DFT results

TaZrScO6 in P4_2nm, [001]–[110] shear strain: +1.5% by mBEEF => CBM effective mass 1.64 m0
Sr2GeS3 in C2/c by optB88-vdW (remark: doubtful) => CBM effective mass 0.69 m0
CaBa2B2Se6 in C2/m by GLLB-SC (remark: doubtful) => CBM effective mass 1.41 m0
BiInNa2I6 in R3 by DFT-r2SCAN (remark: doubtful) => CBM effective mass 0.64 m0